PBE predicts that Al substituting for Cd in wurtzite CdTe (space group P63mc) (1 in 18) (remark: doubtful) has a substitution energy of 0.78 eV.

EAM (force field) gives orthorhombic Ta-W-Mo compound Ta3WMo2 (space group Amm2) a bulk modulus of 235 GPa.

rev-vdW-DF2 gives monoclinic NiP2SnSe6 (space group C2) a largest spin moment on one atom of 1.014 μB.

r2SCAN+rVV10 predicts that rhombohedral indium gallium aluminum oxide InGa2AlO6 (space group R3) (remark: doubtful) has a hole mass (harmonic mean over directions) of 1.595 m_e.

MACE-MPA-0+D3(BJ) (machine-learned potential) gives orthorhombic lutetium scandium nitride LuSc2N3 (space group Immm) a volume of 11.9 Å³ per atom.

PBE gives nitrogen incorporated on the carbon sublattice (site 5 of 6) in trigonal TaTi2Si3C6 (space group P3m1) (16.7% N doping) (remark: doubtful) a density of states within about 0.4 eV of the Fermi level of 0.191 states/eV per atom.

PBE+D3(BJ) gives Ge substituting for Ga (next to 1 Ga and 3 S) in InGaSSe (space group P3m1) (1 in 8) a lattice constant a of 3.839 Å, a lattice constant c of 16.04 Å, a mean distance from the doped site to its 4 nearest neighbours of 2.495 Å and a change in volume per atom of 0.819 %.

r2SCAN+SOC predicts that an orthorhombic W-Mo compound W5Mo(010) slab (space group Cmmm) (6.8 Å thin film) has a density of states within about 0.2 eV of the Fermi level of 0.833 states/eV per atom.

PBEsol0 gives gallium incorporated on the germanium sublattice in scheelite-type zirconium orthogermanate (site fraction 1/4) a calculated gap between filled and empty levels of 0.000 eV, a net spin moment of the cell of 1 μB and a largest spin moment on one atom of 0.125 μB.

MACE-MPA-0 (machine-learned potential) gives hexagonal manganese molybdenum nitride MnMoN2 (space group P6_3/mmc) a volume of 9.4 Å³ per atom.

vdW-DF2 gives orthorhombic Cu-Rh-Co-Al compound Cu3RhCo2Al6 (space group Cmmm) (remark: doubtful) a net moment of 0.08 μB per atom.

PBE+D3(BJ) predicts that Br substituting for S (next to 3 Zr) in ZrMoS4 (space group P-6m2) (1 in 16) (remark: doubtful) has a density of states within about 0.4 eV of the Fermi level of 0.267 states/eV per atom.

PBEsol gives trigonal MgGeN2 (magnesium germanium nitride) (space group P3m1) a bulk modulus of 140 GPa.

PBE+D3(BJ) predicts that nitrogen incorporated on the sulfur sublattice in rhombohedral BiSbSTe2 (space group R3m) (site fraction 1/7) has a lattice constant a of 4.155 Å, a lattice constant c of 29.17 Å, a mean distance from the doped site to its 6 nearest neighbours of 2.777 Å and a change in volume per atom of -1.699 %.

PBEsol predicts that orthorhombic Mo-Al compound Mo3Al5 (space group Pmmm) has a lattice constant a of 3.571 Å, a lattice constant b of 4.128 Å and a lattice constant c of 8.086 Å.

PBE gives a neutral vacancy on the silicon sublattice (site 2 of 2) in tetragonal HfZrSi2O8 (space group I-4m2) (36-atom host supercell) a mean outward shift of the defect site's first shell of neighbours of 0.075 Å and a largest shift of a host atom of 0.108 Å.